α-cristobalite SiO2(101) with 4.9 single silanols per nm², band of the O-H stretch of weakly hydrogen-bonded OH bonded to Si (the lower in wavenumber of 2 such; one mode per cell) at the reacting site before the step Hf-O-H* + AlMe3 → Hf-O-AlMe2* + CH4 (earlier: HfCl4 binds at O-H and loses Cl as HCl, then H2O replaces the grafted group's Cl with OH, releasing HCl (three times)), 1.6 nm² cell
functional: rev-vdW-DF2
⟨d⟩ of the stretching bonds: 0.981 Å